Calculated properties

crystal	case	theory	remark	³³S quadrupolar coupling constant CQ [MHz]	N↑ − N↓ in the atom's Voronoi cell [electrons]
m-hafnium oxide	S-Sr pair (SO–SrHf), charge +1, spin 1/2, on the O site with 3 Hf at a mean 2.08 Å, about C1 symmetry, nucleus: S with 2 O at 1.66 to 2.03 Å, 3 Hf at 2.49 to 3.31 Å and 1 Sr at 2.74 Å, part of the defect and with the most spin	PBEsol on HSE06 geometries	this charge is never the stable one	-45.8	0.443